[r²SCAN] PtSc6O12 in R-3: DOS at E_F = 0.18 per eV per atom
[r²SCAN] CuInSc in Pmma: DOS at E_F = 0.34 per eV per atom